Computed values

| crystal | space group | system | theory | result |
|---|---|---|---|---|
| Al₄As₃P | P4̄3m | - | GFN1-xTB (tight binding) | V/N 21.5 A^3/atom |
| Cu₂InAlO₄ | P3̄m1 | (101̄0) face, slab thickness = 10.8 Å | DFT (PBE) | average nearest-neighbor distance ⟨d_NN⟩ 1.901 angstrom; geometric slab thickness excluding atomic radii 10.58 angstrom; shortest interatomic distance d_min 1.831 angstrom |
| HfZr₂TiO₈ | C222 | - | DFT (PBEsol) | mean separation ⟨d⟩ between zirconium and its 6 closest neighbors 2.083 angstrom |
| GeSi₂ | C2/m | (001) face, H-terminated 19.2 Å slab | HSE06@PBE | calculated minimum vertical band gap 1.474 eV |